Calculated properties

| Compound | Case | Functional | Remark | Quadrupole coupling C_Q of ¹⁷O [MHz] |
|---|---|---|---|---|
| a-InGaZnO4 cooled at a rate of 3 × 10¹² K/s | O atom (bonded to 3 In at 2.09 to 2.11 Å), pristine, quenched model 8 | LAK on r2SCAN geometries | such values missed their lab check; a learned potential made the glass | 2.72 |